Calculated properties

compound & system & theory & remark & quadrupole coupling C_Q of ¹⁷O [MHz] & field-gradient asymmetry η \\
\hline
amorphous InGaZnO4 (cooled at 3 K/ps) & O atom (bonded to 2 In, 1 Ga and 1 Zn at 1.93 to 2.24 Å), defect-free, quenched sample 5 & r2SCAN meta-GGA & such values missed their lab check; a learned potential made the glass; the sign means little, as η is near 1 & -1.95 & 0.96 \\